Calculations on CsLuS2O8 (C2/m) (+1% biaxial strain in the (100) plane) with DFT-PBE yield a longest Cs–X distance (X = first-shell neighbor) of 3.672 Å and an out-of-plane strain normal to (100) of -0.531 %.